| crystal | symmetry | theory | result |
|---|---|---|---|
| MgPtH6 | Fm-3m, cubic | r2SCAN meta-GGA | mean atomic volume 10.9 A^3/atom |
| SmHoIn2O6 | Amm2, orthorhombic | optB86b-vdW | ΔE_f -2.69 eV atom⁻¹ |